Calculated properties

Task: estimate the r2SCAN result for Ce6Fe2Ga in Immm.
Answer: energy of formation 0.0 eV per atom

Q: What does r2SCAN give for Al₂(N₃)₃N in R-3m?
A: The electronic permittivity by r2SCAN is 2.00.